First-principles data

crystal	space group	method	remark	result
Y2AgSi2	C2/m	r²SCAN	-	elastic stiffness constant C11 143 GPa; elastic stiffness constant C12 71.3 GPa; elastic stiffness constant C13 51.7 GPa; elastic stiffness constant C22 170 GPa; elastic stiffness constant C23 49.7 GPa; elastic stiffness constant C33 183 GPa
ScTi2	Cmcm	r²SCAN	With all its spins parallel, the crystal lies 15 meV per spin above this order in r2SCAN, which is far less than in the model. So its spins don't follow the model, and none of these values can be relied on	average spin moment m_s per Ti site including the moments it induces 0.65 μB
tetragonal CaPd2Ga2	P4/nmm, No. 129	r²SCAN	-	PDOS(E_F) of calcium 3d orbitals per eV per atom of Ca 0.44; PDOS(E_F) of palladium 4d orbitals per eV per atom of Pd 0.26; PDOS(E_F) of gallium 4s orbitals per eV per atom of Ga 0.072; PDOS(E_F) of gallium 4p orbitals per eV per atom of Ga 0.63
KTlSO4	P21/m	r²SCAN	-	average Bader volume of K 19.5 Å³; average Bader volume of Tl 31.4 Å³; average Bader volume of S 3.6 Å³; average Bader volume of O 17.4 Å³